optB88-vdW//rev-vdW-DF2 gives the CO2 adsorbate on Ru(10-11) (remark: the same calculation in rev-vdW-DF2 missed its lab check on binding energies) a harmonic free energy of adsorption at 10 Pa (200 °C) of 0.38 eV, a harmonic free energy of adsorption at 10 Pa (300 °C) of 0.63 eV and a harmonic free energy of adsorption at 10 Pa (400 °C) of 0.87 eV. r2SCAN gives rhombohedral indium gallium zinc oxide (R3m, No. 160) (site disorder neglected) a distance from Ga to O (the 3 nearest O) of 1.92 Å, a stretching force constant between Ga and O (the 3 nearest O) of 7.7 eV/Å², a distance from Ga to O (the 4th nearest O) of 1.95 Å, a stretching force constant between Ga and O (the 4th nearest O) of 5.6 eV/Å², a distance from Ga to O (the 5th nearest O) of 1.97 Å and a stretching force constant between Ga and O (the 5th nearest O) of 5.3 eV/Å². PBEsol gives the band of the N-C stretch of CH2 bonded to C and N (mixed with the N-C stretch of CH3 bonded to N; skeletal bend at Hf bonded to two N and two O; 2 modes per cell) at the reacting site after the step O-H* + O-Hf(NEtMe)3* → (O)2Hf(NEtMe)2* + HNEtMe (earlier: Hf(NEtMe)4 binds at O-H and loses NEtMe as HNEtMe) on amorphous SiO2 with 4.1 OH per nm² (1.5 nm² cell) (remark: such values missed their lab check in r2SCAN+rVV10; one small patch, and a learned potential made the glass; the product may have lower forms) a harmonic wavenumber (intensity-weighted mean) of 1160 cm-1. r2SCAN ΔSCF predicts that a Rh interstitial (Rh_{i}) in monoclinic hafnium oxide (P2_1/c, No. 14) (charge -1, atom: O with 1 Rh at 2.02 Å and 3 Hf at 2.10 to 2.19 Å, 2.0 Å from the defect) (remark: such values missed their lab check) has a core-level O 1s binding-energy shift (relative to the same site in the perfect crystal) of 0.23 eV, a core-level O 1s binding-energy shift (relative to the mean over O's sites in the perfect crystal) of -0.01 eV, an initial-state part of the O 1s shift (relative to the same site in the perfect crystal) of 0.50 eV and a final-state (screening) part of the O 1s shift (relative to the same site in the perfect crystal) of -0.27 eV. rev-vdW-DF2//r2SCAN+rVV10 predicts that the reaction O-H* + MoO2Cl2 → O-MoO2Cl* + HCl on a-Ta2O5 with a surface OH coverage of 4.7 per nm² (1.27 nm² of surface per supercell) (remark: r2SCAN+rVV10 missed its lab check on barriers; a higher saddle may lie on the way; a lower path may exist; a proton moves first, over the path's highest saddle; one patch of a glass that a learned potential made; the slab has a lower form) has a transition-state energy of a proton's move on adsorption (relative to the separated reactants) of -0.83 eV. harmonic transition-state theory on RPBE//rev-vdW-DF2 gives the reaction Mo(CH2CHCH2)Cp(CO)2* → Mo(CH2CHCH2)(CO)2* + (Cp)* on Mo(110) precovered with 4.6 H per nm² (slab area 1.75 × 10⁻¹⁴ cm² per cell) (remark: a bond is so stretched that an adsorbate may be little more than its pieces; an adsorbed state may be short-lived; may be too fast, as any rise to the separated fragments isn't counted; DFT didn't follow the whole path) a log10 of the forward rate constant in s⁻¹ (200 °C) of -9.0, a log10 of the forward rate constant in s⁻¹ (300 °C) of -5.2 and a log10 of the forward rate constant in s⁻¹ (400 °C) of -2.4. HSE06 ΔSCF on r2SCAN geometries gives a N-for-O substitution neighboring a H interstitial (N_{O}–H_{i}) in corundum (alumina) (charge 0, atom: N with 1 H at 1.02 Å and 4 Al at 1.88 to 2.03 Å, part of the defect) (remark: such values missed their lab check) a core-level N 1s binding-energy shift (relative to N on O's site at charge -1) of 2.70 eV. r2SCAN gives a Ga atom (bonded to 4 O; 2.55 Å from the defect) at interstitial H (charge -1; as a hydroxyl; nearest metals Zn at 2.5 Å, Ga at 2.6 Å, Zn at 2.6 Å, Zn at 2.6 Å and Zn at 2.6 Å) in amorphous Ga-Zn-O with Ga:Zn = 1:1 (remark: such values missed their lab check; a learned potential made the glass; it may ionize in a larger cell; metals trap two of the electrons, and in HSE06 such forms are almost never as stable as charge +1; includes a lasting rearrangement of the glass) a quadrupole coupling C_Q of ⁷¹Ga of -15.5 MHz and a field-gradient asymmetry η of 0.63. r2SCAN+rVV10 gives the reaction Hf-O + H2 → Hf-H + H-O of one molecule with one Hf-O bond in HfSiO4 glass (pre-reactive complex, one site selected for low E_TS: d(Hf–O) = 2.1 Å, CN(attacked Hf) = 5 O, CN(leaving O) = 3 Hf, angles to the bond 97° and 108°) (remark: a learned potential made the glass) a Bader charge of the attacked Hf of 2.61 e, a Bader charge of the leaving O of -1.28 e, a Bader charge of the molecule's attacking H of -0.01 e and a Bader charge of the transferred H of 0.02 e.